Simulation summary

Task: estimate the r2SCAN result for LaCaSiO<sub>3</sub>N(100) [#62].
Answer: surface energy γ 1.15 J m⁻²

Q: What does r2SCAN+U+rVV10 give for Tc<sub>2</sub>NiO<sub>8</sub> [#12]?
A: The calculated minimum direct band gap is 3.31 eV and the bandgap calculated with spin–orbit coupling (SOC) is 3.24 eV.

Task: estimate the r2SCAN result for Al<sub>4</sub>Cu<sub>2</sub>Ni<sub>3</sub>Ge<sub>2</sub> [#164].
Answer: enthalpy of formation -0.30 eV/atom

Task: estimate the HSE06 result for SnAgCaSbO<sub>6</sub> [#148].
Answer: calculated minimum direct band gap 2.61 eV